DFT (r2SCAN) predicts that an In atom (neighbours O at 2.13, 2.18, 2.19, 2.20 and 2.60 Å; nearest metal Zn at 3.06 Å; 2.04 Å from the defect) with the most spin in its sphere at an O vacancy holding one H (charge 0; as H on metal; the missing O was bonded to 2 In, 1 Ga and 1 Zn; nearest metals In at 2.0 Å, In at 2.0 Å, In at 2.6 Å, In at 3.3 Å and Ga at 3.5 Å) in amorphous In-Ga-Zn oxide (In:Ga:Zn = 5:1:3) (remark: not checked against measurements; a learned potential made the glass; the structure isn't a minimum in HSE06; it may ionize in a larger cell; this method's Ga and In couplings were 30 to 70% too small in two measured radicals; the isotropic part lacks core polarization; this form is never the stable one in HSE06) has an isotropic ¹¹⁵In hyperfine coupling of 2819 MHz, a principal ¹¹⁵In hyperfine value (smallest in size) of 2772 MHz, a principal ¹¹⁵In hyperfine value (middle in size) of 2773 MHz and a principal ¹¹⁵In hyperfine value (largest in size) of 2913 MHz.
HSE06 on r2SCAN geometries gives an In atom (neighbours O at 2.10, 2.12, 2.23, 2.24 and 2.26 Å; nearest metal Ga at 3.11 Å; 1.98 Å from the defect) at an O vacancy holding one H (charge 0; as H on metal; the missing O was bonded to 1 In, 1 Ga and 2 Zn; nearest metals In at 2.0 Å, In at 2.0 Å, Zn at 2.1 Å, Ga at 2.6 Å and Zn at 3.3 Å) in amorphous In-Ga-Zn-O (In:Ga:Zn = 1:1:2) (remark: not checked against measurements; a learned potential made the glass; it may ionize in a larger cell; this method's Ga and In couplings were 30 to 70% too small in two measured radicals; the isotropic part lacks core polarization; this form is never the stable one in HSE06) an isotropic ¹¹⁵In hyperfine coupling of 1479 MHz, a principal ¹¹⁵In hyperfine value (smallest in size) of 1435 MHz, a principal ¹¹⁵In hyperfine value (middle in size) of 1442 MHz and a principal ¹¹⁵In hyperfine value (largest in size) of 1559 MHz.
DFT (r2SCAN) gives an In atom (neighbours O at 2.07, 2.09, 2.22, 2.32, 2.35 and 2.39 Å; nearest metal Ga at 2.91 Å; 3.73 Å from the defect) at interstitial H (charge 0; as H on metal; nearest metals Zn at 1.8 Å, Zn at 1.8 Å, Zn at 3.4 Å, Zn at 3.4 Å and Ga at 3.5 Å) in low-density a-InGaZnO4 (ρ = 5.53 g/cm³) (remark: a learned potential made the glass; this method's Ga and In couplings were 30 to 70% too small in two measured radicals; the isotropic part lacks core polarization; this form is never the stable one in HSE06) an isotropic ¹¹⁵In hyperfine coupling of -14.6 MHz, a principal ¹¹⁵In hyperfine value (smallest in size) of -14.3 MHz, a principal ¹¹⁵In hyperfine value (middle in size) of -14.6 MHz and a principal ¹¹⁵In hyperfine value (largest in size) of -14.9 MHz.
DFT (r2SCAN) predicts that an In atom (neighbours O at 2.07, 2.07, 2.16, 2.19 and 2.37 Å; nearest metal In at 3.31 Å; 2.62 Å from the defect) at an O vacancy (charge +1; the missing O was bonded to 4 In; nearest metals In at 2.1 Å, In at 2.2 Å, In at 2.6 Å, In at 2.6 Å and In at 3.7 Å) in amorphous In-Ga-Zn-O (In:Ga:Zn = 3:1:1) (remark: not checked against measurements; a learned potential made the glass; it may ionize in a larger cell; this method's Ga and In couplings were 30 to 70% too small in two measured radicals; the isotropic part lacks core polarization; this form is never the stable one in HSE06) has an isotropic ¹¹⁵In hyperfine coupling of 144 MHz, a principal ¹¹⁵In hyperfine value (smallest in size) of 141 MHz, a principal ¹¹⁵In hyperfine value (middle in size) of 142 MHz and a principal ¹¹⁵In hyperfine value (largest in size) of 147 MHz.
HSE06 on r2SCAN geometries gives an In atom (neighbours O at 2.09, 2.13 and 2.15 Å; H at 2.02 Å; nearest metal Zn at 2.96 Å; 1.73 Å from the defect) with the most spin in its sphere at an O vacancy holding one H (charge 0; as H on metal; the missing O was bonded to 3 In; nearest metals In at 1.7 Å, Zn at 2.4 Å, In at 2.5 Å, Zn at 2.5 Å and Zn at 3.2 Å) in a-InZnO (In:Zn = 2:1) (remark: not checked against measurements; a learned potential made the glass; the structure isn't a minimum in HSE06; it may ionize in a larger cell; this method's Ga and In couplings were 30 to 70% too small in two measured radicals; the isotropic part lacks core polarization; this form is never the stable one in HSE06) an isotropic ¹¹⁵In hyperfine coupling of 3493 MHz, a principal ¹¹⁵In hyperfine value (smallest in size) of 3375 MHz, a principal ¹¹⁵In hyperfine value (middle in size) of 3385 MHz and a principal ¹¹⁵In hyperfine value (largest in size) of 3719 MHz.
LAK on r2SCAN geometries gives an In atom (neighbours O at 2.07, 2.11, 2.18 and 2.21 Å; nearest metal Zn at 3.12 Å; 1.87 Å from the defect) with the most spin in its sphere at an O vacancy (charge +1; the missing O was bonded to 1 In and 3 Zn; nearest metals In at 1.9 Å, Zn at 2.2 Å, Zn at 2.5 Å, Zn at 2.5 Å and In at 3.3 Å) in amorphous In-Zn oxide (In:Zn = 1:3) (remark: not checked against measurements; a learned potential made the glass; it may ionize in a larger cell; the isotropic part lacks core polarization; this form is never the stable one in HSE06) an isotropic ¹¹⁵In hyperfine coupling of 3198 MHz, a principal ¹¹⁵In hyperfine value (smallest in size) of 3124 MHz, a principal ¹¹⁵In hyperfine value (middle in size) of 3130 MHz and a principal ¹¹⁵In hyperfine value (largest in size) of 3338 MHz.
HSE06 on r2SCAN geometries predicts that an In atom (neighbours O at 2.08, 2.08, 2.10, 2.10 and 2.19 Å; nearest metal Ga at 2.93 Å; 4.74 Å from the defect) at an O vacancy (charge +1; the missing O was bonded to 1 In and 2 Ga; nearest metals Ga at 1.7 Å, In at 1.9 Å, Ga at 2.6 Å, Ga at 3.3 Å and In at 3.4 Å) in a-InGaO (In:Ga = 1:1) (remark: not checked against measurements; a learned potential made the glass; this method's Ga and In couplings were 30 to 70% too small in two measured radicals; the isotropic part lacks core polarization; this form is never the stable one in HSE06) has an isotropic ¹¹⁵In hyperfine coupling of 42.3 MHz, a principal ¹¹⁵In hyperfine value (smallest in size) of 39.6 MHz, a principal ¹¹⁵In hyperfine value (middle in size) of 39.9 MHz and a principal ¹¹⁵In hyperfine value (largest in size) of 47.3 MHz.
DFT (r2SCAN) gives an In atom (neighbours O at 2.10, 2.11, 2.16, 2.17 and 2.21 Å; nearest metal Zn at 3.37 Å; 5.11 Å from the defect) at an O vacancy (charge +1; the missing O was bonded to 3 In; nearest metals In at 2.1 Å, In at 2.2 Å, In at 2.3 Å, Ga at 3.0 Å and Ga at 3.4 Å) in amorphous In-Ga-Zn oxide (In:Ga:Zn = 3:2:1) (remark: not checked against measurements; a learned potential made the glass; it may ionize in a larger cell; this method's Ga and In couplings were 30 to 70% too small in two measured radicals; the isotropic part lacks core polarization; this form is never the stable one in HSE06) an isotropic ¹¹⁵In hyperfine coupling of 119 MHz, a principal ¹¹⁵In hyperfine value (smallest in size) of 117 MHz, a principal ¹¹⁵In hyperfine value (middle in size) of 117 MHz and a principal ¹¹⁵In hyperfine value (largest in size) of 123 MHz.